Computed values

Compound  Symmetry  Functional  Plasma energy [eV]  v_F,rms [×10⁵ m/s]  Product of resistivity and mean free path [×10⁻¹⁶ Ω m²]  Smallest intraband plasma frequency [eV]  Largest principal value of ω_p [eV]  ρλ along the most favorable axis [×10⁻¹⁶ Ω m²]
MgIrGe  P4/nmm  r²SCAN  4.48  5.60  14.4  3.62  4.85  12.7